Computed values

CuMnSb [I-4m2], +2.25% biaxial strain in the (110) plane, other dimensions held by PBEsol -> mean distance to the nearest neighbour 2.627 Å, shortest distance from Cu to its first shell of neighbours 2.627 Å, longest distance from Cu to its first shell of neighbours 2.627 Å
TiTaSi2 [No. 47], on the lattice of TiVSi2 by LDA -> mean distance to the nearest neighbour 2.525 Å, mean distance from the Ta site to its 12 nearest neighbours 2.657 Å
Hf2TiS6, ultrathin sheet, +0.5% biaxial strain in its plane by PBEsol -> mean distance to the nearest neighbour 2.471 Å, height between the outermost atoms 2.938 Å, shortest distance from Ti to its first shell of neighbours 2.425 Å, longest distance from Ti to its first shell of neighbours 2.445 Å
hafnium titanate (HfTiO4) [No. 166], on the lattice of HfZrO4 by PBEsol -> mean distance to the nearest neighbour 2.124 Å, mean distance from the Ti site to its 8 nearest neighbours 2.146 Å